Q: What does r²SCAN+rVV10//rev-vdW-DF2 give for MoOBr* dissociation to MoBr* + O* over Si-precovered, Si-terminated Mo3Si(110) (17.7 adatoms/nm²) (1.35 nm² cell) (remark: the same calculation in rev-vdW-DF2 missed its lab check on clean surfaces' barriers; the saddle has no imaginary mode on a rigid slab; the search may have missed a lower arrangement of the layer)?
A: The change in apparent activation energy relative to the clean surface, both measured from the gas phase is -0.53 eV.

Q: What does optB88-vdW//rev-vdW-DF2 give for the decomposition of Ru(CO)4* to Ru(CO)3* + CO* on Al-terminated RuAl(100) with an overlayer of 14.9 Al atoms nm⁻² (1.07 nm² cell) (remark: the same calculation in rev-vdW-DF2 missed its lab check on clean surfaces' barriers; the layer is metastable; the clean surface's value is doubtful)?
A: The change in apparent activation energy relative to the clean surface, both measured from the gas phase is -0.11 eV.